[r²SCAN+rVV10] HBr-covered InP(110) (6.1 HBr/nm², initially bare), 1.47 nm² cell (remark: a rebuilt layer, which a real surface needn't reach; this method missed its lab check on level shifts): E_vac(modified) − E_vac(unmodified), each relative to the potential deep in the slab = 1.53 eV
[r²SCAN-D4//ωB97X-D3(BJ)] dissociative electron attachment to gas-phase SiH2FCl yielding SiH2F⁻ + Cl (remark: not checked against measurements): thermochemical threshold Eth(0 K) = 3.48 eV
[r²SCAN ΔSCF on r²SCAN+rVV10 geometries] hydroxylated m-HfO2(-111) with terminal and bridging OH coverages of 2.3 and 2.3 nm⁻², surface Hf atom (bonded to 6 O, and to O of the adsorbate; 1.8 Å below the adsorbate-free surface's top heavy atom; one of 2 alike) beside reacted acetic acid (split into C2H3O2 (on Hf) and H (on O)), coverage 0.76 per nm² (remark: its lab check passed, but had no case like this; its calibration, in a metal, may not carry over; other products may be lower; less sure for a transition metal in a compound): Hf 4f7/2 XPS binding energy referred to the vacuum level of the surface before adsorption and calibrated to a single measured peak = 21.45 eV
[ωB97M-V/SMD//B3LYP-D4] HCl-mediated Ga–N bond scission in the GaN model cluster Ga(OH)2(H2O)-NHGa(OH)2(H2O) in water, 3 further explicit waters, etchant at 1 mol/L, its parts already together, a path on which the metal first binds the new group (remark: this method missed its lab check; the metal has fewer neighbors than in many solids, so may react far more easily than its film; the metal may hold too few waters; ωB97M-V's barriers on metals are below measured ones; forms with a further bridge, which can be much lower, were left out): ΔG‡ component at 25 °C from the electronic energy in vacuum = 67.9 kJ/mol, implicit solvation contribution to the free energy barrier at 25 °C = -8.2 kJ/mol, zero-point vibrational energy (ZPVE) contribution to the Gibbs energy of activation at 25 °C = -7.0 kJ/mol, ΔH‡_thermal (25 °C, excl. ZPE) = -1.3 kJ/mol, entropic contribution (−TΔS‡) to the Gibbs free energy of activation at 25 °C = 2.8 kJ/mol
[HSE06 on r²SCAN geometries] C2/m β-Ga2O3 with 2.78% Cl-for-O substitution (1.6×10²¹ dopants per cm³), periodic array of neutral dopants, site beside 3 Ga (1 of them tetrahedral), at the undoped r2SCAN lattice, site symmetry m, no spin-orbit coupling (remark: this method missed its lab check): optical band gap widening of the undoped host with the same number of electrons in the rigid-band model = 1.395 eV, electron optical mass (pristine host, rigid-band model, same carrier concentration) = 0.466 m₀, unscreened plasmon energy of the undoped host at matched electron density in the rigid-band approximation (RBA) = 2.17 eV
[DD-PBE0 on HSE06 geometries] wurtzite AlN (P63mc), O on N's site next to a vacancy of Al, charge -1, spin 1/2, about C1 symmetry, nucleus: Al with 4 N at 1.87 to 1.89 Å, 1.88 Å from the atom with the most spin (remark: the isotropic part lacks core polarization): ²⁷Al isotropic hyperfine coupling constant = -25.1 MHz, ²⁷Al anisotropic hyperfine constant b (A∥ = a + 2b) = 1.38 MHz
[PBEsol (partly with r²SCAN force constants) + T-matrix and Boltzmann transport] sapphire (Al2O3), C-for-O substitution, charge +4, C relaxed off the site, like an interstitial beside a vacancy, no free-carrier scattering, averaged over directions (remark: the same calculation in r2SCAN missed its lab check on dopants that give free carriers; the defect's scattering is probably a little low): kL (300 K, defect conc. 1e17 cm⁻³) = 36.4 W/m-K, κph (T = 300 K, n_def = 1 × 10¹⁸ cm⁻³) = 36.2 W/m-K, lattice thermal conductivity at 300 K for a defect concentration of 1 × 10¹⁹ cm⁻³ = 34.0 W/m-K, lattice contribution to the thermal conductivity at 300 K with 1 × 10²⁰ defects per cm³ = 23.7 W/m-K, phonon thermal conductivity at 300 K and a defect density of 1 × 10²¹ cm⁻³ = 11.1 W/m-K
[r²SCAN with HSE06 band edges] tetragonal GeSi3 (P-4m2), Cr-for-Ge substitution, an ordered alloy, with the pure elements as reservoirs (remark: not checked against measurements): ΔHf (EF = E_VBM + Eg/2) = 2.28 eV, favoured charge state with the Fermi energy at the middle of the band gap = 0.00 e
[B2GP-PLYP-D3(BJ)//ωB97X-D3(BJ)] gas-phase dissociative electron attachment e⁻ + WF5(SMe) → WF4(SMe) + F⁻ (remark: not checked against measurements): thermochemical threshold Eth(0 K) = 0.86 eV
[HSE06 (relaxed in HSE06)] N_O in a-InGaZnO4, at an O site originally bonded to In at 2.06 Å, Zn at 2.16 Å, In at 2.21 Å, In at 2.24 Å (remark: a learned potential made the glass; not checked against measurements, and a related check on crystals missed; the RPA puts such levels lower in energy; one site in one model; includes a lasting rearrangement of the glass): transition level ε(1+/1-) measured down from the CBM = 1.36 eV
[HSE06 on r²SCAN geometries] InAs (F-43m) with S on 3.7% of the As sites (6.6×10²⁰ cm⁻³), periodic array of neutral dopants, at the undoped r2SCAN+rVV10 lattice, no spin-orbit coupling (remark: this method missed its lab check; the Fermi level is uncertain; the sampled k-points may miss some valleys): Fermi energy measured from the top of the valence band = 1.748 eV, blue shift of the absorption edge = 1.476 eV
[r²SCAN+rVV10] wurtzite GaN with In on 8.33% of the cation sites, (0001) film at +2% biaxial strain, one quasi-random Ga44In4N48 cell (remark: not checked against measurements): clamped static relative permittivity perpendicular to the c axis = 10.50, clamped static relative permittivity along the c axis = 11.15